Calculated properties

We ran r2SCAN+rVV10 with HSE06 band edges on In on Pb's site in rock-salt PbSe in Fm-3m (remark: this method missed its lab check) and found that its highest stable charge is 1 e and its lowest stable charge is -1 e.

We ran r2SCAN+rVV10//rev-vdW-DF2 on the reaction AlH2(N(CH3)3)* → AlH2* + N(CH3)3* on Al-terminated Ni2Al3(10-11) (remark: this method puts whole depositions too far uphill) and found that its reaction energy (each species adsorbed separately) is 0.02 eV.

When P21/c HfO₂ with 6.25% of the cations replaced by Mg and 6.25% by Mo (fully relaxed, single Hf₂₈Mg₂Mo₂O₆₄ SQS) is calculated with r2SCAN+rVV10, the effective coordination number of Mg is 5.6, the mean bond length of Mg is 2.105 Å, the effective coordination number of Hf is 6.6, the mean bond length of Hf is 2.120 Å, the effective coordination number of Mo is 6.2 and the mean bond length of Mo is 1.962 Å.

When the reaction 11/8 Mo5Si3(s) + MoOCl4(g) → 21/8 Mo3Si(s) + 1/2 SiO2(s) + SiCl4(g) is calculated with rev-vdW-DF2 (remark: this method missed its lab check, putting depositions too far uphill), the electronic reaction energy is -3.15 eV, the reaction free energy with each gas at 1 bar (200 °C) is -2.91 eV, the reaction free energy with each gas at 1 bar (300 °C) is -2.87 eV and the reaction free energy with each gas at 1 bar (400 °C) is -2.82 eV.

When the elementary step Hf(NH₂)I₄* → Hf(NH₂)I₃* + I* at the Hf/N-terminated (100) surface of HfN is calculated with optB88-vdW//rev-vdW-DF2 (remark: the same calculation in rev-vdW-DF2 missed its lab check), the activation barrier from the adsorbed reactant is 0.23 eV.

When the transition state of the gas-phase protolysis NbH3Cp2 + CH3OH → NbH3(CH3O)Cp + CpH (along the singlet reaction coordinate) is calculated with ωB97X-D3(BJ), the Nb-C distance (breaking bond) is 2.73 Å, the Nb-C Mayer bond order (breaking bond) is 0.54, the H-O distance (breaking bond) is 1.29 Å, the H-O Mayer bond order (breaking bond) is 0.34, the Nb-O distance (forming bond) is 2.02 Å and the Nb-O Mayer bond order (forming bond) is 0.58.

When the aqueous cleavage of the Si-N bond of Si(OPO(OH)2)(OH)2-NHSiH3 (a cluster model of nitride in phosphoric acid) by HO2⁻ (keeping its O-O bond) (3 additional explicit H₂O, etchant at 1 mol L⁻¹, associative reaction path) is calculated with ωB97M-V/SMD//B3LYP-D4 (remark: this method missed its lab check; ωB97M-V's Si-N barriers are far below those from measured etch rates), the Gibbs energy barrier at 25 °C (largest rise from the reactants or any minimum reached first) is 56.1 kJ/mol and the log10 of the Eyring rate per bond in s⁻¹ (25 °C, 1 mol/L of etchant) is 3.0.

When interstitial Ag in rhombohedral LaAlO3 in R-3c (in the lowest form on its migration path) is calculated with PBEsol (remark: rough, as the host's stress is far from linear; a rival form or path lies close; not checked against measurements), the relaxation volume (charge +1, Fermi level at the valence band top) is 23.6 Å³ and the relaxation volume (charge +1, Fermi level at the conduction band bottom) is 22.5 Å³.

We ran RPBE on diffusion of the pair of substitutional C and a vacancy on Si sites along the (103)[010] symmetric tilt grain boundary in C11b WSi2 (remark: not checked against measurements) and found that its migration barrier (along [010]) is 2.00 eV, its migration barrier (along [-301]) is 3.13 eV, its migration barrier in the easiest direction minus the bulk's is 0.22 eV and its migration barrier in the easiest direction minus the bulk's, plus the segregation energy is -2.10 eV.

When AsB in F-43m (compressed along the [110] axis, cell otherwise free to relax) is calculated with RPBE, the true compressive stress (at 0.8% compressive strain) is 2.33 GPa, the true compressive stress (at 2% compressive strain) is 6.09 GPa, the true compressive stress (at 4% compressive strain) is 12.9 GPa, the true compressive stress (at 6% compressive strain) is 20.6 GPa, the true compressive stress (at 8% compressive strain) is 29.2 GPa and the true compressive stress (at 10% compressive strain) is 38.7 GPa.

We ran DD-PBE0 on HSE06 geometries on the Be_Ga–V_As pair in zincblende AsGa (charge -1, spin 1/2, about Cs symmetry, nucleus: As with 4 Ga at 2.45 to 2.49 Å, 2.49 Å from the atom with the most spin) (remark: this charge is never the stable one; the isotropic part lacks core polarization) and found that its isotropic ⁷⁵As hyperfine coupling a is 121 MHz and its axial ⁷⁵As hyperfine coupling b (A∥ = a + 2b) is 15.6 MHz.

We ran harmonic transition-state theory on rev-vdW-DF2 on bond cleavage in HCOOH* yielding CHOH* and O* on the (111) facet of Rh after preadsorption of 1.9 C5H4Et per nm² (in-plane cell area 1.57 nm²) (remark: this method missed its lab check on clean surfaces' barriers) and found that its log10 of the forward rate constant in s⁻¹ (200 °C) is 3.3, its log10 of the forward rate constant in s⁻¹ (300 °C) is 4.9, its log10 of the forward rate constant in s⁻¹ (400 °C) is 6.0 and its log10 of the backward rate constant in s⁻¹ (300 °C, per site at unit coverages) is 7.0.

When a C atom (in a molecule with no bond to the surface; bonded to O and 2 C; one of 2 alike) of intact adsorbed 2,2,6,6-tetramethyl-3,5-heptanedione (enol) on hydroxylated α-Al2O3(0001), with 15.3 bridging OH per nm² (coverage 0.73 per nm²) is calculated with r2SCAN on r2SCAN+rVV10 geometries (remark: less sure, as electrons probably drifted into a level that the hole pulls down), the Bader charge of C (with the core hole, counting its charge) is -0.26 e and the adsorbate's gain of Bader electrons with the core hole (which overstates the charge transfer) is 0.09.

When tetragonal (P42/nmc) Hf₀.₅Zr₀.₅O₂ co-doped with 6.25 at.% Mg and 12.5 at.% Ta (cation basis) (fully relaxed, single Hf₁₃Zr₁₃Ta₄Mg₂O₆₄ SQS) is calculated with LDA (remark: not checked against measurements; the tetragonal cell is distorted, and is tetragonal only on average), the mean optical permittivity is 5.38.

We ran HSE06+D3(BJ)//r2SCAN+rVV10 on the Co_4 cluster on α-cristobalite SiO₂(101) (2.4 OSiMe3/nm², 2.4 OH/nm²) (no reaction with the surface) (remark: the same calculation in r2SCAN+rVV10 missed its lab check; may include a change of the surface itself; an atom lies within the surface; rests on an intact structure that is metastable against reacting with the surface; the program warned about an electronic state; the flat form isn't level) and found that its energy of the heaped or upright form less the flat-lying form is -0.33 eV.

We ran binary-encounter-Bethe (BEB) theory on G0W0 levels//ωB97X-D3(BJ) on gaseous Ge(iPr)Cl3 (name: trichloro(isopropyl)germane) (remark: this method missed its lab check) and found that its peak total electron-impact ionization cross section is 21.8 Å².

When the reaction Ge-H* + AlMe2(OiPr) → Ge-Me* + AlHMe(OiPr) (ligand's swap with surface hydrogen) on H-saturated Ge(100)-(2×1) dimer surface, one H per dimer atom (A = 1.28 nm² per surface cell) is calculated with r2SCAN+rVV10 (remark: not checked against measurements), the adsorption energy before reaction (negative if bound) is -0.62 eV, the reaction energy (from the separated reactants to the separated products) is 0.14 eV, the reaction energy (from the separated reactants to the adsorbed products, before desorption) is -0.39 eV and the desorption energy of the gaseous product is 0.53 eV.

We ran HSE06 on an O vacancy with added NH near the interface of amorphous HfO2 on amorphous In2O3 (2.4 Å into the amorphous In2O3 from interface 1) (remark: one site in one model; the glass itself may hold the carrier; the passivant doesn't stay bonded at the defect; the defect moves or rebonds away from this site; includes a wider rearrangement of the stack; this method missed its lab check) and found that its transition level above valence band of amorphous In2O3 (+6/+5) is 1.08 eV and its transition level above valence band of amorphous In2O3 (+5/+3) is 1.52 eV.

When a short-circuited CoSi₂(001)/Hf₀.₅Zr₀.₅O₂(001)/CoSi₂(001) capacitor with a ferroelectric Pca2_1 film and Si-terminated electrodes (8 cation planes thick, ordered alloy, fluorite-type CoSi2 strained to fit the film, abrupt single-domain model, polarization counted from cubic fluorite, with 1 O added for each outermost cation at its top interface, polarized toward the top interface, at the interface that the polarization points toward) is calculated with r2SCAN+rVV10 (remark: not checked against measurements; the electrode is strained by up to 5.1%; an electrode reconstructed), the areal density of contacts from the film's O to the electrode's Si is 15.1 per nm², the shortest length of contacts from the film's O to the electrode's Si is 1.70 Å, the mean length of contacts from the film's O to the electrode's Si is 1.72 Å, the areal density of contacts from the film's Hf to the electrode's Si is 15.1 per nm², the shortest length of contacts from the film's Hf to the electrode's Si is 3.30 Å and the mean length of contacts from the film's Hf to the electrode's Si is 3.32 Å.

When Ta(CH₃)₃Cl₂ + SiCl₂ → Ta(SiCl₃)(CH₃)₃Cl (insertion, gas phase) is calculated with collision-limit rate theory on PW6B95-D3(BJ)//ωB97X-D3(BJ) (remark: the same calculation in ωB97M-V missed its lab check on rates; no saddle was found, and the real rate may be far lower; may be far slower at low pressure), the log10 of an upper bound on the rate constant in cm³ molecule⁻¹ s⁻¹ (100 °C, high-pressure limit) is -9.6, the log10 of an upper bound on the rate constant in cm³ molecule⁻¹ s⁻¹ (200 °C, high-pressure limit) is -9.5, the log10 of an upper bound on the rate constant in cm³ molecule⁻¹ s⁻¹ (300 °C, high-pressure limit) is -9.5 and the log10 of an upper bound on the rate constant in cm³ molecule⁻¹ s⁻¹ (400 °C, high-pressure limit) is -9.6.

When the aqueous Si(OSiH₃)(OH)₂-OSiH₃ + F⁻ reaction (Si–O cleavage, SiO₂ cluster model) (1 extra explicit H2O, 1 M etchant, associative mechanism) is calculated with PBE0-D3(BJ)/SMD//B3LYP-D4 (remark: this method missed its lab check; with so few waters the separated reactants lie too high, so the etchant seems too reactive), the Gibbs energy of the reactant complex relative to the separated reactants (25 °C) is -21.5 kJ/mol, the Gibbs energy of the first transition state relative to the separated reactants (Si-F forms, 25 °C) is 10.7 kJ/mol, the Gibbs energy of the intermediate relative to the separated reactants (adduct, 25 °C) is -8.4 kJ/mol, the Gibbs energy of the second transition state relative to the separated reactants (Si-O breaks, 25 °C) is 31.3 kJ/mol and the Gibbs energy of the product complex relative to the separated reactants (25 °C) is -4.7 kJ/mol.

We ran HSE06 on r2SCAN geometries on P-doped CdTe (F-43m, 9.0×10²⁰ cm⁻³, 6.25% of Te sites substituted) (periodic dopant array, charge state q = 0, cell fixed to the undoped r2SCAN+rVV10 lattice, no SOC) (remark: this method missed its lab check) and found that its calculated change in the band gap on doping (between the host-like band edges) is -0.077 eV.

We ran r2SCAN with half a core hole on an O atom (neighbours Zn at 1.98 Å (which has 5 O), In at 2.06 Å (5 O), In at 2.24 Å (6 O)) in amorphous InZnO_x (In/Zn = 2/1) (no defects, quench #3, broadening = 1 eV, energy calibrated to expt. ZnO peak) (remark: not checked against measurements; a learned potential made the glass) and found that its peak cross-section of the O K-edge absorption (1st of 3 peaks) is 0.87 Mb, its peak cross-section of the O K-edge absorption (2nd of 3 peaks) is 0.91 Mb and its peak cross-section of the O K-edge absorption (3rd of 3 peaks) is 0.80 Mb.

When the Ti_Hf–Oᵢ pair in monoclinic HfO₂ in P2₁/c (charge +1, spin 1/2, about C1 symmetry, nucleus: Ti with 7 O at 1.88 to 2.28 Å, part of the defect, 2.96 Å from the atom with the most spin) is calculated with PBEsol on HSE06 geometries, the net spin on the atom (in its Voronoi cell) is -0.005 electrons.

When a Pb_Mo center in 3R-MoS₂ in R3m is calculated with HSE06, the zero phonon line (hole capture at charge -2) is 0.72 eV, the relaxation energy (hole capture at charge -2) is 0.04 eV, the emission peak if radiative (hole capture at charge -2) is 0.68 eV and the emission width at 300 K (hole capture at charge -2) is 0.11 eV.

We ran r2SCAN + Landauer transport on Mn at the Σ5 (001) twist grain boundary in fcc Ir (substituting for Ir, 2.71 solute atoms per nm²) (remark: this method missed its lab check on pure metals' clean boundaries; what a magnetic solute adds depends strongly on the functional; may not be converged) and found that its specific resistance of one spin channel alone (spin up) is 1.44 fΩ m² and its specific resistance of one spin channel alone (spin down) is 1.64 fΩ m².

We ran LAK on r2SCAN geometries on the F-43m phase of BP with Se-for-P substitution at 3.12% of the P positions (doping level 1.3×10²¹ cm⁻³) (non-SOC calculation, ordered array of neutral impurities, host at its undoped r2SCAN lattice constants) (remark: not checked against measurements) and found that its number of free electrons per dopant is 1.

When gaseous SiEt(OMe) (name: ethyl(methoxo)silicon) is calculated with binary-encounter-Bethe (BEB) theory on G0W0 levels//ωB97X-D3(BJ) (remark: not checked against measurements), the electron-impact ionization rate coefficient (Maxwellian electrons, kT = 2 eV) is 5.5e-16 m³/s, the electron-impact ionization rate coefficient (Maxwellian electrons, kT = 3 eV) is 3.7e-15 m³/s, the electron-impact ionization rate coefficient (Maxwellian electrons, kT = 5 eV) is 2.2e-14 m³/s and the electron-impact ionization rate coefficient (Maxwellian electrons, kT = 10 eV) is 1.1e-13 m³/s.

When a single Ti-for-W substitution in a freestanding 2H-WS₂ monolayer strained in plane to ε_xx = ε_yy = −2% is calculated with dielectric-dependent range-separated hybrid r2SCAN (remark: such values missed their lab check), the transition level above valence band (0/-1) is 1.16 eV, the transition level below conduction band (0/-1) is 1.96 eV, the transition level relative to the vacuum level (0/-1) is -5.20 eV, the transition level above valence band (-1/-2) is 2.16 eV, the transition level below conduction band (-1/-2) is 0.96 eV and the transition level relative to the vacuum level (-1/-2) is -4.20 eV.

When Mo randomly substituted for Ru in Ru in P6₃/mmc (concentration of 12.0 per 100 host sites, no thermal vibrations, isotropic average) is calculated with LDA + Kubo-Greenwood on PBEsol geometries, the residual resistivity is 14.8 μΩ cm and the residual resistivity per defect concentration is 1.2 μΩ cm per % of sites.

When a Zn atom (bonded to 4 O at 1.92 to 2.12 Å) in amorphous 5:1:6 indium-gallium-zinc oxide (defect-free quenched configuration #6) is calculated with r2SCAN (remark: such values missed their lab check; a learned potential made the glass), the quadrupole coupling C_Q of ⁶⁷Zn is 40.2 MHz and the field-gradient asymmetry η is 0.40.

We ran binary-encounter-Bethe (BEB) theory on G0W0 levels//ωB97X-D3(BJ) on gaseous MnI(CO) (name: carbonyliodomanganese) (remark: not checked against measurements) and found that its total electron-impact ionization cross section at 8 eV is 0.0437 Å², its total electron-impact ionization cross section at 10 eV is 0.423 Å², its total electron-impact ionization cross section at 12 eV is 1.60 Å², its total electron-impact ionization cross section at 15 eV is 3.41 Å², its total electron-impact ionization cross section at 20 eV is 5.96 Å² and its total electron-impact ionization cross section at 30 eV is 9.43 Å².